DFT results

We ran r2SCAN with HSE06 band edges on As substituting for O in cubic Y₂O₃ (Ia3̄) (remark: further charges may be stable) and found that its zero phonon line (hole capture at charge -1) is 3.39 eV, its relaxation energy (hole capture at charge -1) is 0.98 eV, its mean phonon energy (hole capture at charge -1) is 51 meV, its lower bound on the Huang Rhys factor (hole capture at charge -1) is 19.2, its classical barrier to nonradiative capture (hole capture at charge -1) is 1.48 eV and its emission peak if radiative (hole capture at charge -1) is 2.41 eV.